Calculated properties

LAK on r2SCAN geometries run on amorphous InGaZnO4 (cooled at 270 K/ps), O atom (bonded to 2 In, 1 Ga and 1 Zn; 3.53 Å from the defect) at an O vacancy holding one H (charge -1; as H on metal; the missing O was bonded to 1 In and 3 Zn; nearest metals In at 1.6 Å, In at 1.8 Å, Zn at 2.0 Å, Zn at 3.6 Å and In at 3.9 Å) (remark: such values missed their lab check; a learned potential made the glass; metals trap two of the electrons, and in HSE06 such forms are almost never as stable as charge +1; includes a lasting rearrangement of the glass) finished: oxygen-17 quadrupolar coupling C_Q = -3.57 MHz
LAK on r2SCAN geometries run on amorphous mixed oxide of indium, gallium and zinc in the atomic proportions 2:1:1, O atom (bonded to 1 In, 1 Ga and 2 Zn at 1.88 to 2.37 Å), pristine, quenched model 6 (remark: such values missed their lab check; a learned potential made the glass) finished: oxygen-17 quadrupolar coupling C_Q = 2.56 MHz
r2SCAN meta-GGA run on amorphous In-Ga mixed oxide with a molar In-to-Ga ratio of 3:1, O atom (bonded to 4 In; 3.71 Å from the defect) at an O vacancy (charge +2; the missing O was bonded to 4 In; nearest metals In at 2.4 Å, In at 2.5 Å, In at 2.6 Å, In at 3.1 Å and In at 3.2 Å) (remark: such values missed their lab check; a learned potential made the glass; includes a lasting rearrangement of the glass) finished: oxygen-17 quadrupolar coupling C_Q = -3.92 MHz, EFG tensor asymmetry = 0.62